DFT results

When MoCuAl (P4/nmm) is calculated with MACE-MPA-0 (machine-learned potential), the C44 is 71.52 GPa, the ν_VRH is 0.315, the polycrystalline P-wave velocity is 5.871 km/s, the speed of sound (shear waves, polycrystal) is 3.049 km/s and the ΘD (elastic) is 419.6 K.

When Cd2 Se2 Te1 Zn1 (P3m1, #156) is calculated with PET-MAD-S 1.6 (machine-learned potential), the C44 is 15.55 GPa, the ν_VRH is 0.329, the polycrystalline P-wave velocity is 3.587 km/s, the speed of sound (shear waves, polycrystal) is 1.809 km/s and the ΘD (elastic) is 197.2 K.